Calculated properties

r2SCAN+rVV10 run on substrate-free HfO2 film 6 cation layers thick, cut parallel to the (-111) plane of the monoclinic P21/c crystal, H2O coverage of 2 per face, 2 Y in place of Hf and 1 missing O per 44 Å² cell, dopants in the second cation plane from the surface (remark: not checked against measurements; sensitive to the arrangement of H) finished: change in E_vac(dopant side) − E_vac(far side) due to doping = -0.08 eV
r2SCAN+rVV10 run on free-standing wurtzite (P6_3mc) ZnO(0001) slab with 7 cation layers, 2×2 cell, with 2 × (OH⁻ added on the positive face and H⁺ added on the negative face), doped with 1 Ga for Zn and 1 N for O per 36 Å² cell, dopants in the outermost cation layer at the polarization's negative face (remark: not checked against measurements; sensitive to the arrangement of H) finished: doping-induced shift of the vacuum level at the positive polar face relative to that at the negative polar face = 0.01 eV
PBEsol on r2SCAN+rVV10 geometries run on a free-standing (001) film of 6 cation layers cut from polar orthorhombic (Pca21) ZrO2, polar axis c, 1×2 cell, with 2 × (OH⁻ added on the positive face and H⁺ added on the negative face), doped with 2 La for Zr and 1 O vacancy per 53 Å² cell, dopants in the outermost cation layer at the polarization's positive face (remark: not checked against measurements; sensitive to the arrangement of H) finished: doping-induced shift of the vacuum level at the positive polar face relative to that at the negative polar face = -0.32 eV
r2SCAN on r2SCAN+rVV10 geometries run on substrate-free Hf0.5Zr0.5O2 film 6 cation layers thick, cut parallel to the (-111) plane of the monoclinic P21/c crystal, Hf and Zr in alternate planes, with 2 H2O taken up on each face, doped with 1 Si for Hf per 44 Å² cell, dopants in the middle layers (remark: not checked against measurements; sensitive to the arrangement of H; its sign can depend on which middle layer the dopants took) finished: vacuum-level offset relative to its undoped value (high-E_vac face minus low-E_vac face, labelled prior to doping) = -0.48 eV
LDA on r2SCAN+rVV10 geometries run on a free-standing (001) film of 6 cation layers cut from polar orthorhombic (Pca21) Hf0.5Zr0.5O2, polar axis c, Hf and Zr in alternate planes, 1×2 cell, with 2 × (OH⁻ added on the positive face and H⁺ added on the negative face), doped with 1 Ca for Hf and 1 O vacancy per 53 Å² cell, dopants in the outermost cation layer at the polarization's negative face (remark: not checked against measurements; sensitive to the arrangement of H) finished: doping-induced shift of the vacuum level at the positive polar face relative to that at the negative polar face = -0.81 eV
r2SCAN+rVV10 run on vacuum-separated Hf0.5Zr0.5O2 (111) slab containing 6 cation planes and constructed from the non-centrosymmetric orthorhombic structure (space group Pca2_1), polar axis c, Hf and Zr in alternate planes, with 1 × (OH⁻ added on the positive face and H⁺ added on the negative face), doped with 2 Y for Hf and 1 O vacancy per 45 Å² cell, dopants in the outermost cation layer at the polarization's negative face (remark: not checked against measurements; includes a lasting rearrangement of the host; sensitive to the arrangement of H) finished: doping-induced shift of the vacuum level at the positive polar face relative to that at the negative polar face = 0.91 eV
PBEsol on r2SCAN+rVV10 geometries run on vacuum-separated ZrO2 (111) slab containing 6 cation planes and constructed from the non-centrosymmetric orthorhombic structure (space group Pca2_1), P along c, +P face capped with 1 OH⁻ and −P face with 1 H⁺, 2 Y substituting Zr plus 1 O vacancy per 46 Å² cell, dopants in the top cation layer of the +P face (remark: not checked against measurements; includes a lasting rearrangement of the host; sensitive to the arrangement of H) finished: doping-induced shift of the vacuum level at the positive polar face relative to that at the negative polar face = -0.79 eV
r2SCAN+rVV10 run on vacuum-separated ZrO2 (001) slab containing 6 cation planes and constructed from the non-centrosymmetric orthorhombic structure (space group Pca2_1), c as the polar axis, per 1×2 cell of area 53 Å²: 2 In replacing Zr in the innermost layers, 1 O missing, negative surface decorated with 2 H⁺ and positive surface with as many OH⁻ (remark: not checked against measurements; includes a rearrangement of a face; sensitive to the arrangement of H; its sign can depend on which middle layer the dopants took) finished: doping-induced shift of the vacuum level at the positive polar face relative to that at the negative polar face = -1.35 eV
r2SCAN+rVV10 run on vacuum-separated HfO2 (111) slab containing 6 cation planes and constructed from the non-centrosymmetric orthorhombic structure (space group Pca2_1), polar axis c, with 1 × (OH⁻ added on the positive face and H⁺ added on the negative face), doped with 1 La for Hf and 1 interstitial H per 45 Å² cell, dopants in the outermost cation layer at the polarization's negative face (remark: not checked against measurements; sensitive to the arrangement of H) finished: doping-induced shift of the vacuum level at the positive polar face relative to that at the negative polar face = 0.93 eV